Computed values

According to RPBE//r2SCAN+rVV10, initially unpassivated silicon (111), 2×2 adatom model with rest atoms, after adsorbing 7.8 chlorine atoms per nm² (simulation cell with a 1.53 nm² cross-section parallel to the surface) (remark: a rebuilt layer, which a real surface needn't reach; r2SCAN+rVV10 missed its lab check on level shifts) has a shift of the vacuum level from the unmodified surface, relative to the potential deep in the slab of 0.81 eV.

At the r2SCAN+rVV10 level, the band of the O-H stretch of OH bonded to Si (3 modes per cell) at the reacting site before the step O-H* + MoO2Cl2 → O-MoO2Cl* + HCl on Si$_{0.5}$Ge$_{0.5}$(100) with OH bonded to each dimer's Si and H bonded to its Ge, alternating from side to side along the dimer row (cell covering 1.2 square nanometres) (remark: one random arrangement of the alloy) shows a mean internuclear distance r of the bonds taking part in the stretch of 0.962 Å and a Cartesian IFC between the bonded atoms in the bond direction of 49.6 eV/Å².

According to PBE0-D3(BJ)/SMD//B3LYP-D4, NH$_{2}$OH-induced W-O bond rupture in the WO$_{2}$(OH)-OWO$_{2}$OH cluster model of WO$_{3}$ in aqueous media with the reagent's O as the donor atom (3 addl. explicit H2O, 1 M etchant, alt. path (not lowest found), ligand association at the metal first) (remark: this method missed its lab check; the metal has fewer neighbors than in many solids, so may react far more easily than its film; the metal may hold too few waters; ωB97M-V's barriers on metals are below measured ones; forms with a further bridge, which can be much lower, were left out) has an activation free energy at 25 °C (largest rise from the reactants or any earlier minimum) of 43.6 kJ/mol.

At the r2SCAN on HSE06 geometries level, Pd incorporated on the Sn sublattice in rutile tin dioxide (P4$_{2}$/mnm, no. 136) (charge -1, spin 1/2, about C2h symmetry, nucleus: Sn with 6 O at 2.05 to 2.09 Å, 3.68 Å from the atom with the most spin, mean of 2 alike) (remark: rough, as it's sensitive to the k-mesh; the isotropic part lacks core polarization) shows an isotropic ¹¹⁹Sn hyperfine coupling constant A$_{iso}$ of -34.8 MHz and an anisotropic ¹¹⁹Sn hyperfine coupling constant b (A∥ = a + 2b) of -1.01 MHz.

At the HSE06 ΔSCF on r2SCAN+rVV10 geometries level, an O atom (in a molecule with no bond to the surface; bonded to C and Si; one of 4 alike) of intact adsorbed Si(OEt)4 on β-Si$_{3}$N$_{4}$(0001) (6.0 NH$_{2}$/nm², 6.0 NH/nm²) (coverage = 0.67/nm2) (remark: not checked against measurements) shows an O 1s binding energy minus that of O attached to C and Si in gas-phase Si(OC2H5)4 of -0.52 eV.

At the r2SCAN ΔSCF on HSE06 geometries level, an O atom (bonded to 3 Hf at 2.01 to 2.21 Å; 0.3 Å from the defect's centre; 3.2 Å into the amorphous HfO2 from the SiO2/HfO2 interface nearest the channel's upper face) at an O vacancy (charge +2; 3.5 Å into the amorphous HfO2 from the SiO2/HfO2 interface nearest the channel's upper face) in a stack of HfO$_{2}$/SiO$_{2}$/Si(001) (remark: atoms' shifts narrowly missed their lab check; one small model of the interface; atoms move off their sites; the defect has rebonded away from its first site; a final state kept from drawing electrons into an empty level) shows an O 1s core-level shift (CLS) referenced to the same atom in the defect-free cell of 0.95 eV.

According to DFT (r2SCAN), an O atom (bonded to 1 Ga and 2 Zn; 3.79 Å from the defect) at an O vacancy (charge +2; the missing O was bonded to 1 Ga and 2 Zn; nearest metals Zn at 1.9 Å, Ga at 2.2 Å, Zn at 2.6 Å, Ga at 3.2 Å and Ga at 3.9 Å) in a-GaZnO (Ga:Zn = 1:2) (remark: such values missed their lab check; a learned potential made the glass; includes a lasting rearrangement of the glass; the sign means little, as η is near 1) has a ¹⁷O C_Q of 4.65 MHz and an EFG asymmetry parameter η of 0.95.

At the LAK on r2SCAN geometries level, an O atom (bonded to 1 In and 2 Ga; 2.95 Å from the defect) at an O vacancy (charge +2; the missing O was bonded to 1 In and 2 Ga; nearest metals In at 2.4 Å, Ga at 2.4 Å, Zn at 2.7 Å, Zn at 2.8 Å and Zn at 3.0 Å) in amorphous mixed oxide of indium, gallium and zinc in the atomic proportions 1:2:1 (remark: such values missed their lab check; a learned potential made the glass) shows a ¹⁷O C_Q of 5.38 MHz.

At the HSE06 on r2SCAN geometries level, an O atom (bonded to 2 In and 2 Zn; 3.15 Å from the defect) at an O vacancy holding two H (charge +2; as one H on metal and a hydroxyl; the missing O was bonded to 4 In; nearest metals In at 2.1 Å, In at 2.3 Å, In at 2.3 Å, In at 2.7 Å and Zn at 3.7 Å) in amorphous In-Zn oxide (In:Zn = 2:1) (remark: such values missed their lab check; a learned potential made the glass) shows a ¹⁷O C_Q of 1.77 MHz.

According to hybrid DFT (HSE06), Tc incorporated on the In sublattice in cubic indium(III) oxide (6-coordinate In site, mean In–O bond length 2.19 Å, spin-only moments 2 μB (charge +2) and 3 μB (charge +1), charge +1 in a higher-lying local minimum) (remark: such barriers missed their lab check, and real ones can be far lower) has an E$_{b}$,n (classical, CC diagram, q = +2 before capture) of 0.01 eV and a Marcus electron-capture barrier, q = +2 of 0.01 eV.

At the DFT (r2SCAN) level, a Ga atom (bonded to 4 O; to 5 O without the defect; 2.68 Å from the defect) at interstitial H (charge +1; as a hydroxyl; nearest metals Ga at 2.5 Å, In at 2.5 Å, Ga at 2.7 Å, In at 2.7 Å and Ga at 3.0 Å) in a-InGaO (In:Ga = 3:1) (remark: not checked against measurements; a learned potential made the glass; includes a lasting rearrangement of the glass; without the cell's charged background, about 0.2 eV higher per unit of positive charge; with the core hole its sign may differ) shows a Ga 1s XPS binding energy shift (initial-state approximation) referenced to the mean of all Ga sites in the defect-free film of -0.02 eV and an initial-state contribution to the Ga 1s binding energy shift, referenced to the same atom with no defect present of 0.33 eV.

At the PBEsol on rescaled r2SCAN geometries level, interstitial O paired with Cu substituting for Rh in rhodium metal (Rh) (Fm-3m, no. 225) (108-site supercell, pair separation 4.20 Å, 1 common host neighbor, O coordinated by 4 Rh) (remark: not checked against measurements) shows a binding energy of the complex (positive if association is favoured) of 0.054 eV.

At the ωB97M-V//ωB97X-D3(BJ) level, the gas-phase conversion of WO$_{2}$Cl$_{2}$ to WO$_{2}$(OOH)Cl via protonolysis by H$_{2}$O$_{2}$ with release of HCl (remark: this method missed its lab check on transition metals' reaction enthalpies) shows a ΔH$_{r}$(T = 298 K) of 7.3 kJ/mol, a Gibbs free energy of reaction at 100 °C and 1 bar of 13.3 kJ/mol, a Gibbs free energy of reaction at 200 °C and 1 bar of 14.8 kJ/mol, a Gibbs free energy of reaction at 300 °C and 1 bar of 16.1 kJ/mol and a Gibbs free energy of reaction at 400 °C and 1 bar of 17.3 kJ/mol.

At the rev-vdW-DF2 level, the band of the O-H stretch of OH bonded to Si (one mode per cell) at the reacting site after the step O-HfCl3* + HCOOH → O-HfCl2(O2CH)* + HCl (earlier: HfCl4 binds at O-H and loses Cl as HCl) on α-cristobalite SiO2(101) with 4.9 single silanols per nm² (1.6 nm² cell) (remark: such values missed their lab check in r2SCAN+rVV10; the product may have lower forms) shows an ω$_{harm}$ of 3682 cm-1.

At the HISS level, an O vacancy plus H close to the interface between SiO$_{2}$ and a polar face of GaN (Ga-face (0001) GaN/a-SiO$_{2}$ interface 1, 5.8 Å into the SiO$_{2}$) (remark: one site in one model; the passivant doesn't stay bonded at the defect; the defect moves or rebonds away from this site; not checked against measurements) shows a ΔE$_{rxn}$ for passivation at E$_{F}$ = (E$_{C}$ + E$_{V}$)/2 of GaN (molecular H$_{2}$ reservoir, negative = exothermic) of -1.22 eV.

According to DFT (r2SCAN), Sc on Ti's site in tetragonal PbTiO3 (P4mm) (remark: this charge state isn't settled) has a Bader charge on Sc for defect charge state q = +1 of 2.10 e and a Bader charge on Sc for defect charge state q = -1 of 2.06 e.

At the DFT (r2SCAN) level, the Cu impurity in the coherent twin boundary (Σ3 [1-10](111) symmetric tilt) of FCC Al (substitutional at Al site, 7.24 solute atoms/nm²) (remark: the solute's site lies off the boundary plane) shows a minimum Cu-Al internuclear distance of 2.68 Å, a minimum Cu–Cu separation of 2.82 Å and a grain boundary expansion relative to the clean boundary, measured along the boundary normal of -0.16 Å.

At the rev-vdW-DF2 level, surface-bound CH$_{2}$NCH$_{2}$ on aluminum-terminated Ni$_{2}$Al$_{3}$(10-11) shows a q$_{ads}$ (Bader) of -1.60 e, an adsorbate-induced work function change, one adsorbate per 1.21 nm² of 0.00 eV and a highest-frequency harmonic mode of the adsorbate of 2994 cm-1.

According to r2SCAN molecular dynamics, the recoil ejection of HfS from the surface of reconstructed bare monoclinic HfO$_{2}$(001) with O then replaced by S at 2.8 per nm² (E$_{kick}$ = 18.43 eV away from the surface along its normal, on HfS as a whole incl. bridging ligands, single run, 4 Hf-O, 1 Hf-S and 1 S-Hf anchoring bonds, Hf 1.16 Å below the topmost atom, 1.06 nm² cell, 0 K) has an increase in potential energy at t = 14.19 fs of 2.10 eV, an increase in potential energy at t = 26.15 fs of 4.24 eV, an increase in potential energy at t = 41.77 fs of 6.54 eV, an increase in potential energy at t = 59.04 fs of 8.93 eV, an increase in potential energy at t = 77.04 fs of 10.08 eV and an increase in potential energy at t = 101.03 fs of 11.02 eV.

According to HSE06 ΔSCF on r2SCAN+rVV10 geometries, a Zr atom (in C12H33N4Zr; bonded to 4 N, and to 2 O of the surface) of reacted Zr(NEtMe)4 (turned into C12H33N4Zr (with H from the slab, on Ga and O)) on amorphous InGaZnO4 with 6.9 OH per nm² (coverage 0.43 per nm²) (remark: its lab check passed, but had no case like this; one small patch, and a learned potential made the glass; the surface is metastable, as it has a lower form; its calibration, in a metal, may not carry over; other products may be lower; less sure for a transition metal in a compound) has a Zr 3d5/2 core-level binding energy (CLBE, from the surface's pre-adsorption vacuum level, aligned to one measured peak) of 185.38 eV.

According to harmonic transition-state theory on r2SCAN+rVV10//rev-vdW-DF2, the surface reaction SiClCH3* → CH3* + SiCl* on the Si termination of HfSi(210) indexed with b < c < a (remark: the same calculation in rev-vdW-DF2 missed its lab check on barriers) has a log10(k$_{f}$/s⁻¹) at 200 °C of -1.0, a log10(k$_{f}$/s⁻¹) at 300 °C of 1.6, a log10(k$_{f}$/s⁻¹) at 400 °C of 3.4 and a log10 k$_{b}$ (s⁻¹ per site, unit coverages) at 300 °C of 9.6.

At the binary-encounter-Bethe (BEB) theory on Hartree-Fock orbitals with an ωB97M-V threshold level, gaseous SiH3(NiPr2) (name: (diisopropylamino)silane (DIPAS)) (remark: this method missed its lab check) shows a peak electron-impact total ionization cross section (TICS) of 21.9 Å².

According to DD-r2SCAN, Re incorporated on the W sublattice in 2H-tungsten diselenide (P6$_{3}$/mmc, no. 194) (spin-polarized, total moment 0 μB at charge state +1 and 1 μB at charge state 0) (remark: such barriers missed their lab check, and real ones can be far lower) has a classical hole trapping barrier from configuration-coordinate potential energy curves, defect charge 0 before capture of 0.86 eV.

At the DFT (r2SCAN) level, a Ga atom (with a share of the trapped electrons; neighbours O at 1.85, 1.95 and 1.98 Å; nearest metal In at 2.66 Å; 2.41 Å from the defect) at interstitial H (charge -1; as a hydroxyl; nearest metals Zn at 2.4 Å, Ga at 2.4 Å, In at 2.6 Å, In at 2.8 Å and Zn at 3.0 Å) in amorphous mixed oxide of indium, gallium and zinc in the atomic proportions 2:1:3 (remark: a learned potential made the glass; metals trap two of the electrons, and in HSE06 such forms are almost never as stable as charge +1) shows a sphere-projected s population difference for the same atom (defective minus defect-free) of 0.13.